Calculations on Ta3WCr8 [P3m1] with mBEEF yield a DOS within ~0.4 eV of E<sub>F</sub> of 1.067 states/eV per atom.
With r²SCAN, we obtain for orthorhombic V<sub>2</sub>TiHfO<sub>8</sub> [Cmmm] a DOS within ~0.4 eV of E<sub>F</sub> of 0.195 states/eV per atom, a spin polarization near E<sub>F</sub> of 98.33 % and a largest local spin magnetic moment μ<sub>spin</sub> of 0.885 μB.
Calculations on Y substituting for Ca in Ca2CuO3 [Immm] (25% Y) with MS0 yield a DOS within ~0.4 eV of E<sub>F</sub> of 0.234 states/eV per atom.
With GGA-PBEsol, we obtain for a zirconium substitutional on tantalum (Zr<sub>Ta</sub>) in trigonal ordered Ta<sub>0.5</sub>Nb<sub>0.5</sub>W<sub>2</sub> [P-3m1] (1/6 substitution) a DOS within ~0.4 eV of E<sub>F</sub> of 0.516 states/eV per atom.
Calculations on a gold substitutional on nickel (Au<sub>Ni</sub>) in L12 Ni<sub>3</sub>Ge (8.33% Au-doped) with GGA-PBEsol yield a DOS within ~0.4 eV of E<sub>F</sub> of 0.524 states/eV per atom.
With rMS-RPBEl, we obtain for a silicon substitutional on aluminum (Si<sub>Al</sub>) (14-fold site) in tetragonal Al<sub>2</sub>Cu<sub>4</sub>TiSc [P4/mmm] (1/8 substitution) a DOS within ~0.4 eV of E<sub>F</sub> of 0.301 states/eV per atom.
With GGA-PBEsol, we obtain for triclinic Ag<sub>7</sub>Pd<sub>3</sub> [P-1] a DOS within ~0.4 eV of E<sub>F</sub> of 0.315 states/eV per atom.
With GFN1-xTB (tight binding), we obtain for an arsenic substitutional on tin (As<sub>Sn</sub>) (next to 2 Si and 2 Sn) in triclinic Sn<sub>2</sub>GeSi<sub>11</sub> [P1] (1/4 substitution) a DOS within ~0.4 eV of E<sub>F</sub> of 0.256 states/eV per atom.